Calculated properties

Crystal, Space group, System, Functional, Remark, Result
ordered Ge1.5Si1.5N4, Pm, "(100) in-plane biaxial strain of +1.5%, no out-of-plane cell relaxation", PET-OMat-S (machine-learned potential), -, strain energy per atom 7.519 meV atom⁻¹; avg. in-plane stress (+ = tension) 6.713 GPa
ordered Mg0.25Cd0.25Zn0.5O, Amm2, [010] axis strained uniaxially by +1.5%, GGA-PBE, -, cell parameter a 3.335 Å; b lattice parameter 8.114 Å; c-axis lattice parameter 8.347 Å; mass per unit volume 4.874 g/cm3; nearest-neighbor distance averaged over all atoms 2.016 Å; shortest Cd–X distance (X in the first shell) 2.151 Å
ordered Hf0.5Zr0.5N, P-6m2, -, TPSS, doubtful, mean Fermi velocity ⟨vF⟩ 4.906 10⁵ m/s
Br3 Cl3 K2 Re1, R3m, sheared by +4.5% between the [0001] and [1-100] axes, HSE06@PBE, -, highest spin magnetic moment among all atomic sites 2.204 Bohr magnetons